With HSE06 on r²SCAN geometries, we obtain for a Zn atom (bonded to 4 O; 2.58 Å from the defect) at interstitial H (charge +1; as a hydroxyl; nearest metals Zn at 2.5 Å, Ga at 2.6 Å, Zn at 2.6 Å, In at 2.6 Å and In at 2.8 Å) in amorphous InGaZnO4 of low density (4.75 g/cm³) (remark: such values missed their lab check; a learned potential made the glass; the sign means little, as η is near 1) a QCC C_Q for Zn-67 of 15.6 MHz.